We ran vdW-DF3-opt1 on Zr5Si3N (No. 193) and found that its density of states within about 0.4 eV of the Fermi level is 0.454 states/eV per atom. When B_i (q = 0) in TaNiP (No. 62) (24 atoms per supercell) is calculated with GGA-PBEsol, the density of states within about 0.4 eV of the Fermi level is 0.384 states/eV per atom. When U2IrC2 (I4/mmm) is calculated with GGA-PBEsol, the density of states within about 0.4 eV of the Fermi level is 1.605 states/eV per atom, the spin polarisation near the Fermi level is 35.01 % and the largest spin moment on one atom is 0.562 μB. When Fe_Rh (site 4 of 5) in Ru7Rh5 (No. 156) (6.67% Fe doping) is calculated with HISS (remark: doubtful: the cells may be in different spin or electronic states, so their differences needn't come from the stated change), the density of states within about 0.4 eV of the Fermi level is 0.630 states/eV per atom, the spin polarisation near the Fermi level is 2.30 % and the net spin moment of the cell is 2.663 μB. When F_i (q = 0) in Sn6GeSi5 (No. 6) (24 atoms per supercell) is calculated with HSE12, the density of states within about 0.4 eV of the Fermi level is 0.153 states/eV per atom. We ran GGA-PBEsol on La8Ge5As (No. 82) and found that its density of states within about 0.4 eV of the Fermi level is 0.664 states/eV per atom. When Ag_Pd (q = 0) (next to 4 Ag, 2 Bi and 6 Pd) in Pd5Ag2Bi (No. 12) (32 atoms per supercell) is calculated with HISS, the density of states within about 0.4 eV of the Fermi level is 0.279 states/eV per atom. We ran HSE on neutral antisite vanadium on the Ti sublattice (site 2 of 3) in Ti3VSi2Ge2 (No. 47) (32 atoms per supercell) and found that its density of states within about 0.4 eV of the Fermi level is 0.419 states/eV per atom.